Simulation summary

Calculations on the W-Co compound W2Co3 [Fdd2, No. 43] with EAM (force field) (remark: doubtful: it relaxed to a cell whose proportions differ from the given one's by over 8%) yield a volume of 12.9 Å³/atom.
With DFT-HSE06, we obtain for a (11-20) film of Ti2InN (about 9 Å thick (on the ordered crystal's own axes), with Ga for the outermost In) a computed band gap of 0.00 eV.